First-principles data

amorphous InGaZnO₄ with a surface OH concentration of 6.9 × 10¹⁴ cm⁻², etch step *Ga + *OH + HCl(g) + H2O(g) → *Ga-Cl + H2O(g) + H2O(g) (HCl turning OH into H2O, with H2O as the proton's relay, with its Cl going to Ga), periodic surface cell, 1.16 nm² in area | r2SCAN+rVV10 (remark: not checked against measurements; a higher saddle may lie on the way; no saddle was found; one patch of a glass that a learned potential made; the barrier from the intact adsorbed state is unknown; the surface is metastable, as it has a lower form) | overall barrier (largest rise from any state to a later one, desorption included) 1.24 eV
titanium disilicide (Cmcm), free-standing wire, 1.47 nm across and running along [100],, modeled as a periodic Ti₁₄Si₂₈ cell of 42 atoms | r2SCAN meta-GGA (remark: magnetic here, unlike the bulk, perhaps spuriously) | mean change in bond length on relaxing from the ideal cut -0.7 % | largest distance between nuclei across the wire 13.8 Å
ZrO₂:In (Pca2₁, 6.25% cation-site substitution, 1.56% of O sites vacant for charge balance), (001) layer under equibiaxial strain of -2%, one Zr₃₀In₂O₆₃ special quasi-random cell, domain-wall-free switching with interchange of spacer and polar sublayers | r2SCAN meta-GGA (remark: the same calculation in r2SCAN+rVV10 missed its lab check; real films switch at far lower fields) | intrinsic coercive field from the path's steepest slope (forward) 8.3 MV/cm | intrinsic coercive field from the path's steepest slope (backward) 7.3 MV/cm
fluorinated monoclinic HfO2(-111), with 18.3 F per nm², Cl atom (bonded to Ta, and to Hf of the surface) of intact adsorbed TaCl5, coverage 0.76 per nm² | r2SCAN on r2SCAN+rVV10 geometries (remark: the surface is metastable, as it has a lower form; partly dissociated, with a bond stretched by over 18%; a bond of the surface opens) | Bader charge of Cl (ground state) -0.60 e | Bader charge of Cl (with the core hole, counting its charge) 0.07 e | adsorbate's gain of Bader electrons with the core hole (which overstates the charge transfer) 0.21
reaction Rh(CH2CHCHCH2)(Cp)* → Rh(CH2CHCHCH2)* + (Cp)* on Rh(211) precovered with 11.2 H per nm², slab area 1.78 × 10⁻¹⁴ cm² per cell | RPBE//rev-vdW-DF2 | activation barrier from the adsorbed reactant 0.26 eV | energy of the transition state relative to the gas-phase reactant 0.22 eV
an extra Rh atom in organosilicate glass (SiCOH) with CH2 as a quarter of its bridges, charge +3, mean over cells' lowest sites | r2SCAN meta-GGA (remark: the glass is a bond-switching model) | Bader charge of Rh 0.40 e | net spin moment 0.0 μB
a-In-Sn-Zn-O (In:Sn:Zn = 3:1:2) containing an H_i defect, mean for O sites in In1Zn3 coordination | r2SCAN meta-GGA (remark: a learned potential made the glass; not checked against measurements) | energy relative to the average O site (charge +1) -0.16 eV
La₂O₃ glass, reaction La-O + HBr → La-Br + H-O of one molecule with one La-O bond, for one 2.53 Å bond chosen for a low-energy transition state, attacked La bonded to 6 O, leaving O bonded to 4 La at 98°, 106° and 139° to that bond | PBE0-D3(BJ) on r2SCAN+rVV10 geometries (remark: a learned potential made the glass; the molecule falls apart with no barrier; the attacked bond doesn't fully break) | computed gap of the cell at Γ (in the product) 5.70 eV
dissociation of adsorbed C₂H₆ into adsorbed C₂H₅ and H on W(110) | harmonic transition-state theory on RPBE//rev-vdW-DF2 (remark: the reactant is unbound in this method, so this means little) | log10 of the forward rate constant in s⁻¹ (200 °C) 3.9 | log10 of the forward rate constant in s⁻¹ (300 °C) 5.3 | log10 of the forward rate constant in s⁻¹ (400 °C) 6.2
zinc-blende Ge₀.₅Si₀.₅, Cr on the Si site (CrSi) | r2SCAN with HSE06 band edges (remark: unreliable, as a larger cell changes the relaxation energy greatly; this method missed its lab check on levels) | relaxation energy (hole capture at charge -1) 0.13 eV
low quartz (silica), Hf-Mg pair (HfSi–MgSi), charge -1, spin 1/2, about C1 symmetry, nucleus: O with 1 Si at 1.58 Å and 1 Mg at 1.88 Å, 2.41 Å from the atom with the most spin | r2SCAN on HSE06 geometries (remark: HSE06, which gave the structure, may spread the hole too far) | quadrupole coupling eQVzz/h of ¹⁷O 2.78 MHz | net spin on the atom (in its Voronoi cell) 0.217 electrons
gas-phase ligand exchange Rh(Me-amd)(CO)2 + SiH3N(CH3)2 → Rh(N(CH3)2)(CO)2 + SiH3N(C(CH3)(NCH3))(CH3), Me-amd: N,N'-dimethylacetamidinate | r2SCAN-D4//ωB97X-D3(BJ) (remark: not checked against measurements) | transition-state enthalpy at 298 K (relative to the separated reactants, singlet path, step 1 of 2) 10.0 kJ/mol
bixbyite indium oxide, Mn on the In site (MnIn), indium site with C2 site symmetry, charge +2, 2 unpaired electrons, no scattering by free carriers, 1e20 defects per cm³, 300 K, RTA | HSE06 (partly with r2SCAN force constants) + T-matrix and Boltzmann transport (remark: the same calculation in r2SCAN missed its lab check on dopants that give free carriers; the defect's scattering is probably a little low; leaves out scattering by the defect's spin or reorientation) | phonon frequency (below which 50% of the heat is carried) 1.2 THz | phonon mean free path (below which 50% of the heat is carried) 160 nm
rhodium aluminide (Pm3̄m), Ru dissolved, chemical-potential range limited by precipitation of the pure elements or by vacancies forming spontaneously, without other compounds as competing phases | RPBE on r2SCAN geometries (remark: the same calculation in r2SCAN missed its lab check; this route is in doubt) | equilibrium activation energy of diffusion by Al vacancies, from its most stable site (Rh-rich) 3.37 eV | equilibrium activation energy of diffusion by Al vacancies, from its most stable site (Al-rich) 8.13 eV
ZrSiO4 (I41/amd), K migration by the interstitial mechanism, path: the lowest for long-range travel along one line, charge +1 | r2SCAN meta-GGA (remark: not checked against measurements) | migration barrier at a hydrostatic volume change of -1.5% 0.063 eV | migration barrier at a hydrostatic volume change of +1.5% 0.034 eV | migration barrier at -2% biaxial strain in the (001) plane 0.090 eV | migration barrier at +2% biaxial strain in the (001) plane 0.013 eV | migration barrier at -1% strain under uniaxial stress along [100] in the most favourable orientation 0.054 eV | migration barrier at +1% strain under uniaxial stress along [100] in the most favourable orientation 0.041 eV
Al(111) with no preadsorbed species, band of the bend of CH bonded to two C and Ru (mixed with the bend of CH bonded to two C; the 3rd highest in wavenumber of 6 such; 3 modes per cell) at the reacting site after the step RuCp2 → Ru(C5H5)* + C5H5*, computational cell 1.1 nm² in area | r2SCAN+rVV10 (remark: not checked against measurements; the product may have lower forms) | infrared intensity (per cell, field normal to the surface) 0.2 km/mol